Calculations on the (1 1 0) surface plane of NaGaTe2 [I4/mcm] with r2SCAN+rVV10 yield a surface energy per unit area of 0.29 J m-2.

With r2SCAN, we obtain for the (001) surface of LiBeBO3 [P-1] a surface energy per unit area of 0.30 J m-2.

Calculations on the (11-26) surface plane of Bi3O3S [R-3] with r2SCAN yield a surface energy per unit area of 0.27 J m-2.

Calculations on the (0 1 0) surface plane of PdPtB [Fdd2] with r2SCAN yield a surface energy per unit area of 1.37 J m-2.

Calculations on the (10-10) surface of 4H-SrMnO3 [P63/mmc] with r2SCAN+U yield a surface energy per unit area of 1.10 J m-2.

With r2SCAN, we obtain for the (1 0 0) surface plane of A15 Nb3Sn [Pm-3n] a surface energy per unit area of 2.05 J m-2.

With r2SCAN+rVV10, we obtain for the (0 0 1) surface plane of SrCaMgP2 [Cmc21] (remark: may be polar) a surface energy per unit area of 0.92 J m-2.

Calculations on the (0001) surface of Sc2GeTe4 [R-3m] with r2SCAN yield a surface energy per unit area of 0.04 J m-2.

Calculations on the (0 1 0) surface plane of Cs2ZrW3O12 [C2] with r2SCAN+rVV10 yield a surface energy per unit area of 0.76 J m-2.

With r2SCAN, we obtain for the (2 1 1) surface plane of CuInSnSe4 [Imma] (remark: may be polar) a surface energy per unit area of 0.43 J m-2.

With r2SCAN, we obtain for the (0001) surface plane of HfTa3C2 [P-3m1] a surface energy per unit area of 2.73 J m-2.

With r2SCAN, we obtain for the (1 0 0) surface plane of Mn5Sn7 [I4mm] a surface energy per unit area of 0.74 J m-2.